DFT results

Task: estimate the DFT (r2SCAN) result for orthorhombic Eu<sub>2</sub>Co<sub>2</sub>GeC (No. 71).
Answer: Eu-site V<sub>zz</sub> 13.9 ×10²¹ V/m², quadrupole asymmetry parameter for europium 0.56, magnitude of the Eu quadrupole coupling constant 303 MHz, frequency of the uppermost Eu NQR line 86.3 MHz, Co-site V<sub>zz</sub> 3.80 ×10²¹ V/m² and quadrupole asymmetry parameter for cobalt 0.70